First-principles data

bare (0001) face of ruthenium, reaction [C5H6O2]H* + HfCl4 → [C5H6O2]HfCl3* + HCl at a full inhibitor layer of acetylacetone (enol) (bound by Hacac → C5H7O2* + ½ H2; 2.5 per nm²), 1.57 nm² cell by optB88-vdW//r2SCAN+rVV10 (remark: not checked against measurements) → saddle-point energy relative to the isolated reactants 0.04 eV, surface reaction barrier starting from the adsorbed state 1.30 eV, energy of the separated products relative to the separated reactants -0.58 eV
amorphous Al₂O₃ with 7.2 OH/nm², reaction [C4H10O3P]* + Mo(PhEt)2 → [C4H10O3P]Mo(PhEt)* + PhEt (Mo(PhEt)2 = bis(ethylbenzene)molybdenum) at a full inhibitor layer of butylphosphonic acid (bound by BuPO3H2 + OH* → PC4H10O3* + H2O; 5.4 per nm²), less one molecule per cell,, 1.11 nm² cell by rev-vdW-DF2//r2SCAN+rVV10 (remark: not checked against measurements; from a constrained structure, not a true saddle; one patch of a glass that a learned potential made; the products lie above the transition state; the reference layer relaxed to a lower form; the slab has a lower form) → saddle-point energy relative to the isolated reactants 1.90 eV
amorphous SiO2, reaction Si-O + CH3OH → Si-OCH3 + H-O of one molecule with one Si-O bond, at one 1.63 Å bond picked as typical, with the attacked Si bonded to 4 O, and the leaving O to 2 Si at an angle of 126° to the bond by rev-vdW-DF2 on r2SCAN+rVV10 geometries (remark: barely checked against measurements; a learned potential made the glass; probably about 0.2 eV too low, to judge by coupled cluster on molecules; the highest of 2 saddles) → E(TS) − E(free molecule) − E(empty glass) 1.32 eV, Ea (from the molecule's lowest state next to the bond) 1.02 eV
amorphous HfO₂ with 6.7 OH/nm², reaction O-[C4H12NSi]* + MoCl5 → O-MoCl4* + [C4H12NSi]Cl at a full inhibitor layer of bis(dimethylamino)dimethylsilane (bound by SiMe2(NMe2)2 + H* → SiC4H12N* + C2H7N; 1.7 per nm²), 1.19 nm² cell by HSE06-D3(BJ)//r2SCAN+rVV10 (remark: not checked against measurements; an unconfirmed saddle; one patch of a glass that a learned potential made; other bonds change too) → saddle-point energy relative to the isolated reactants -0.43 eV
non-crystalline Si₃N₄ with 4.3 surface NH₂ and 4.3 surface NH per square nanometer, reaction Ru(PhEt)(Et-chd) → Ru(PhEt)* + Et-chd (Ru(PhEt)(Et-chd) = (1-ethyl-1,4-cyclohexadiene)(ethylbenzene)ruthenium) at a full inhibitor layer of acetic acid (bound by AcOH + NH2* → C2H3O2* + NH3; 4.3 per nm²), 1.16 nm² cell by rev-vdW-DF2//r2SCAN+rVV10 (remark: not checked against measurements; from a constrained structure, not a true saddle; its edge-sharing tetrahedra may be unusually reactive; one patch of a glass that a learned potential made; the products lie above the transition state; the slab has a lower form) → saddle-point energy relative to the isolated reactants 2.05 eV, TS energy on the inhibited surface relative to that on the uninhibited surface, each at its best site 0.56 eV
bare (110) face of tungsten, reaction Mo(cht)(CO)3 → C10H7MoO3* + H* (by C-H scission; Mo(cht)(CO)3 = tricarbonyl(cycloheptatriene)molybdenum) at a full inhibitor layer of aniline (bound by aniline → C6H6N* + ½ H2; 2.0 per nm²), less one molecule per cell,, 1.48 nm² cell by rev-vdW-DF2//r2SCAN+rVV10 (remark: not checked against measurements) → saddle-point energy relative to the isolated reactants -4.96 eV, surface reaction barrier starting from the adsorbed state 0.23 eV, TS energy on the inhibited surface relative to that on the uninhibited surface, each at its best site 0.28 eV, ΔEr for forming the adsorbed products from the non-interacting reactants -5.93 eV
bare TiN(100), reaction [C5H4N]* + Ru(PhEt)(Et-chd) → [C5H4N]Ru(PhEt)* + Et-chd (Ru(PhEt)(Et-chd) = (1-ethyl-1,4-cyclohexadiene)(ethylbenzene)ruthenium) at a full inhibitor layer of pyridine (bound by pyridine → C5H4N* + ½ H2; 4.5 per nm²), less one molecule per cell,, 1.78 nm² cell by optB88-vdW//r2SCAN+rVV10 (remark: not checked against measurements; from a constrained structure, not a true saddle) → saddle-point energy relative to the isolated reactants 4.38 eV
bare (110) face of molybdenum, reaction [C5H4N]* + Ru(EtCp)2 → EtCp* + [C5H4N]Ru(EtCp)* (Ru(EtCp)2 = bis(ethylcyclopentadienyl)ruthenium) at a full inhibitor layer of pyridine (bound by pyridine → C5H4N* + ½ H2; 4.6 per nm²), less one molecule per cell,, 1.54 nm² cell by rev-vdW-DF2//r2SCAN+rVV10 (remark: not checked against measurements; from a constrained structure, not a true saddle) → saddle-point energy relative to the isolated reactants 3.04 eV, surface reaction barrier starting from the adsorbed state 3.84 eV